{"compound": "Zr4C3N", "space_group": "Cmmm, #65", "method": "LDA", "V/N [Å^3/atom]": 12.3}